{"formula": "H in place of one Ru atom 3.9 Å below the stepped Ru(10-15) surface", "case": "H sits at the side of the vacancy, whose formation is included", "xc": "BEEF-vdW on rescaled rev-vdW-DF2 geometries", "remark": "the same calculation in rev-vdW-DF2 missed its lab check on pure metals", "substitutional energy of H in place of Ru (H from ½ H2 gas, Ru to bulk Ru) [eV]": 2.63}
{"formula": "elementary step Si3H8* → SiH3SiH2* + SiH3* over the Si termination of NiSi2(111) in the presence of preadsorbed chlorine (8.7 atoms/nm²)", "case": "slab cell with a surface area of 1.15 nm²", "xc": "r2SCAN+rVV10//rev-vdW-DF2", "remark": "not checked against measurements; the surface itself rearranges; the layer rearranges into a higher form than its reference, and a lower one may exist; an adsorbed state may be short-lived", "reaction energy relative to isolated adsorbed species, without coadsorbate interactions [eV]": 1.43}
{"formula": "β-Ga2O3", "sg": "C2/m", "case": "defect pair of Ga-site Li and H in an interstitial position, charge 0, spin 1/2, on the Ga site with 4 O at a mean 1.84 Å, about C1 symmetry, nucleus: Ga with 4 O at 1.83 to 1.86 Å, 3.28 Å from the atom with the most spin", "xc": "PBEsol on HSE06 geometries", "site spin magnetisation (Voronoi-cell integration) [electrons]": -0.001}
{"formula": "TiAl3", "sg": "I4/mmm", "case": "Al-site Cr, most favorable crystallographically distinct site, rich conditions limited only by the pure elements or spontaneous vacancies, no other intermetallics or compounds included", "xc": "PBEsol on r2SCAN geometries", "remark": "not checked against measurements", "Cr impurity formation energy in the Ti-rich limit, referenced to bulk Cr [eV]": 1.09, "Cr impurity formation energy in the Al-rich limit, referenced to bulk Cr [eV]": 1.63}
{"formula": "an adatom of Ti on free-standing monolayer WSe2 (2H) under 4% biaxial tension", "xc": "hybrid DFT (HSE06)", "remark": "a charge is only barely stable", "stable charge state at midgap Fermi level [e]": 1, "upper end of the range of stable charges [e]": 2, "minimum stable defect charge q_min [e]": 0.00}
{"formula": "single Cl atom on free-standing 1H-WS2 (monolayer), two S vacancies, one per face, at the shortest possible distance", "case": "at the transition state for permeation", "xc": "HSE06-D3(BJ) on r2SCAN+rVV10 geometries", "remark": "bonds of the sheet break open", "magnetic moment from the integrated net spin density [Bohr magnetons]": 1, "size of the largest atomic magnetic moment antiparallel to the main moment, integrated over its PAW sphere [Bohr magnetons]": 0.67, "maximum local moment magnitude, PAW-sphere integrated [Bohr magnetons]": 0.72, "calculated E_gap(Γ) for a sheet supercell of 79 atoms [eV]": 1.30}
{"formula": "gas-phase dissociative electron attachment e⁻ + TeMe(NiPr2) → TeMe + NiPr2⁻", "xc": "ωB97M-V//ωB97X-D3(BJ)", "remark": "not checked against measurements", "thermochemical threshold at 0 K [eV]": 0.92}
{"formula": "VN", "sg": "P-6m2", "case": "vacancy-mediated migration of In, replacing vanadium, with a vanadium-site vacancy as its partner", "xc": "DFT (r2SCAN)", "remark": "not checked against measurements; a structure wasn't relaxed in its final electronic state", "binding energy of the solute–vacancy pair (positive values mean binding) [eV]": 0.80}
{"formula": "non-crystalline Al2O3 layer over a non-crystalline InGaZn4O7 underlayer", "case": "O atom (bonded to 1 S at 1.59 Å and 2 Al at 1.83 to 2.13 Å; bonded to the added S; 1.7 Å into the amorphous Al2O3 from the interface) at an O vacancy with added S (charge +6; 0.9 Å into the amorphous Al2O3 from the interface) in a stack", "xc": "HSE06 ΔSCF", "remark": "atoms' shifts narrowly missed their lab check; one small model of the interface; includes a wider rearrangement of the stack; an unsure alignment; atoms move off their sites; the passivant doesn't stay bonded at the defect", "ΔBE (O 1s, same atom, with defect minus without) [eV]": 3.34}
{"formula": "amorphous In-Ga-Zn oxide (In:Ga:Zn = 2:1:2)", "case": "O atom (bonded to 2 In and 2 Zn; to 2 In and 1 Zn without the defect; 3.00 Å from the defect) at an O vacancy holding two H (charge +2; as one H on metal and a hydroxyl; the missing O was bonded to 1 In, 1 Ga and 1 Zn; nearest metals Ga at 1.7 Å, In at 2.3 Å, Zn at 2.4 Å, In at 3.3 Å and Zn at 3.4 Å)", "xc": "HSE06 on r2SCAN geometries", "remark": "such values missed their lab check; a learned potential made the glass; the sign means little, as η is near 1", "nuclear quadrupole coupling constant C_Q of ¹⁷O [MHz]": -2.15}
{"formula": "HfCp(NMe2)3 adsorbed on bare hexagonal La2O3(0001)", "case": "coverage 0.83 per nm², intact", "xc": "HSE06-D3//r2SCAN+rVV10", "remark": "not checked against measurements", "adsorption energy E_ads (negative = exothermic) [eV]": -2.71}
{"formula": "surface reaction MoO(OH)Cl2* + H* → MoOCl2* + H2O* on the Si-terminated Mo5Si3(110) surface", "xc": "rev-vdW-DF2", "remark": "this method puts whole depositions too far uphill; a bond is so stretched that an adsorbate may be little more than its pieces", "reaction energy relative to isolated adsorbed species, without coadsorbate interactions [eV]": 0.95}
{"formula": "In-Ga-O in the amorphous phase (In:Ga at. ratio 1:1)", "case": "Ga atom (bonded to 5 O; 3.24 Å from the defect) at an O vacancy holding one H (charge -1; as H on metal; the missing O was bonded to 1 In and 2 Ga; nearest metals Ga at 1.7 Å, In at 2.0 Å, Ga at 3.0 Å, Ga at 3.5 Å and Ga at 3.5 Å)", "xc": "DFT (r2SCAN)", "remark": "such values missed their lab check; a learned potential made the glass; it may ionize in a larger cell; metals trap two of the electrons, and in HSE06 such forms are almost never as stable as charge +1; includes a lasting rearrangement of the glass", "⁷¹Ga C_Q [MHz]": 16.6, "quadrupolar asymmetry": 0.76}
{"formula": "Ga-Zn-O in the amorphous phase (Ga:Zn at. ratio 5:1)", "case": "O atom (bonded to 2 Ga and 1 Zn; 3.07 Å from the defect) at an O vacancy (charge 0; the missing O was bonded to 2 Ga and 1 Zn; nearest metals Ga at 1.6 Å, Ga at 1.7 Å, Zn at 2.6 Å, Ga at 3.0 Å and Ga at 3.3 Å)", "xc": "DFT (r2SCAN)", "remark": "not checked against measurements; a learned potential made the glass; with the core hole its sign may differ", "O 1s binding energy shift in the initial-state approximation, relative to the O mean in the pristine film [eV]": 0.45, "O 1s BE shift (initial state only, same atom, defective minus pristine) [eV]": 0.35}
{"formula": "dissociation of adsorbed Ta(CH3O)4(NH3) to adsorbed Ta(CH3O)3(NH3) and CH3O on N-terminated ε-TaN(10-11)", "xc": "optB88-vdW//rev-vdW-DF2", "remark": "this method puts whole depositions too far uphill", "reaction energy relative to isolated adsorbed species, without coadsorbate interactions [eV]": -0.49}
{"formula": "hydroxylated monoclinic HfO2(001), with 7.6 bridging OH per nm²", "case": "surface Hf atom (bonded to 6 O, and to Cl of the adsorbate; 1.1 Å below the adsorbate-free surface's top heavy atom; Hf-O 1.96 to 2.26 Å, Hf-adsorbate Cl 2.83 Å) beside intact adsorbed SiCl4, coverage 0.95 per nm²", "xc": "r2SCAN ΔSCF on r2SCAN+rVV10 geometries", "remark": "its lab check passed, but had no case like this; its calibration, in a metal, may not carry over; less sure for a transition metal in a compound", "Hf 4f7/2 core-level binding energy (CLBE, from the surface's pre-adsorption vacuum level, aligned to one measured peak) [eV]": 21.40}